Simulation summary

- MnMg$_{2}$CaH$_{8}$ (space group P$\bar{3}$m1): r2SCAN shifted to the HSE06 gap real part of the refractive index at 589 nm with the electric field perpendicular to c 2.19, index of refraction along c at a wavelength of 589 nm 2.04
- YScRuPt (space group P4mm), 99Ru Mössbauer spectrum: r2SCAN δ$_{IS}$ (Ru, rel. to Ru metal) -0.16 mm/s, Mössbauer quadrupole coupling of ruthenium 0.20 mm/s, electric field gradient (EFG) V$_{zz}$ at ruthenium nuclei 2.53 ×10²¹ V/m², EFG asymmetry (Ru) 0.00
- UMnBa$_{2}$O$_{6}$ (space group Fm$\bar{3}$m): r2SCAN+U bulk modulus 115 GPa
- Cu$_{2}$AgRb$_{3}$F$_{9}$ (space group P$\bar{3}$m1): HSE06 calculated bandgap energy 0.39 eV